{"compound": "GeSiCSn", "space_group": "Pmm2", "system": "(100) surface, 5.4 Å film", "method": "r²SCAN", "DOS within ~0.2 eV of EF [states/eV per atom]": 0.448}
{"compound": "As2Au4Ba", "system": "(100)-cut slab, about 12 Å thick (on the ordered crystal's own axes), with Hg for the outermost Au", "method": "rev-vdW-DF2", "remark": "doubtful", "DOS within ~0.2 eV of EF [states/eV per atom]": 0.451}